r2SCAN+rVV10 gives the etch step (*O)SiF3 + HF(g) + NH3(g) → *OH + NH3(g) + SiF4(g) (HF breaking the last Si-O back bond, with NH3 as the proton's relay; once the site has reacted with 2 HF) on (101)-oriented SiO₂ in the alpha-cristobalite phase with 4.9 surface F atoms per nm² (A_cell = 1.63 nm²) (remark: the saddle covers only a later part of the step) a zero-point correction to the activation barrier (from the start of the path) of -0.04 eV and a transition-state ZPVE relative to that of the separated reactants of 0.25 eV.

r2SCAN+rVV10 predicts that the etch step F2(g) → F (on its neighbour Si) + F (on the site's own Si), with the surface's Si-Si and Si-Si (the named bond) parted, and Si-Cl formed (the first reaction of F2 near the Si-Si back bond of (*Si)2SiCl2; once the site has reacted with 1 Cl2) on Si(111) with one Cl on each top Si atom (1.15 nm² slab cell) (remark: a structure isn't fully relaxed; an adsorbed atom starts beneath the surface; includes the strain of a crowded layer) has a ZPE correction to E_a (from the adsorbed state) of -0.03 eV and a difference in zero-point vibrational energy between the transition state and the separated reactants of -0.02 eV.

r2SCAN+rVV10 predicts that the etch step (*Ge)2(*GeH)Ge(SH) + H2O(g) → (*Ge)2Ge(OH)(SH) + *GeH2 (H2O breaking the Ge-Ge dimer bond) on one-SH-one-H-per-dimer Ge(100)-(2×1) with all SH on the same side of the row (the site Ge atom begins bonded to S at 2.26 Å and to Ge at 2.45, 2.46, 2.50 Å, 1.28 nm² lateral cell) has a ZPE correction to E_a (from the adsorbed state) of -0.03 eV, a difference in zero-point vibrational energy between the transition state and the separated reactants of 0.05 eV, a zero-point energy contribution to the adsorption energy prior to reaction of 0.08 eV and a zero-point correction to ΔE_r, infinitely separated reactants to product of -0.01 eV.

r2SCAN+rVV10 gives the reaction SiH2(NEt2)2 → SiH2(NEt2)* + NEt2* (dissociative adsorption) on bare β-Si3N4(0001) (1.50 nm² cell) a ZPVE correction to ΔE‡ referenced to the adsorbed reactants of -0.08 eV and a vibrational zero-point contribution to the saddle-point energy relative to the reactants at infinite separation of 0.01 eV.